Calculated properties

| Crystal | Symmetry | Theory | CIE L* | CIELAB red-green coordinate a* | CIELAB b* (+ yellow, − blue) | Metric chroma C*ab |
|---|---|---|---|---|---|---|
| Y2IrAgAl4 | Amm2 | r2SCAN | 78 | 2 | 6 | 6 |
| VFeCoSn | F4̄3m, no. 216 | r2SCAN | 78 | 1 | -1 | 2 |
| BaAg₂Au₂ | I4/mmm, no. 139 | r2SCAN | 80 | -10 | 11 | 15 |
| Sc₆Ru₅Al | Immm, no. 71 | r2SCAN | 73 | 1 | 3 | 3 |